DFT results

r2SCAN predicts that a (10$\bar{1}$0)-oriented CaZnO$_2$ surface [P3$_1$21] (15.7-Å-thick slab) has a surface energy σ of 1.06 J/m².
PBEsol gives YRhAu$_2$ [I4/mmm] a density of states within about 0.2 eV of the Fermi energy of 0.314 states/eV per atom and an average electron speed at the Fermi level of 4.525 10⁵ m/s.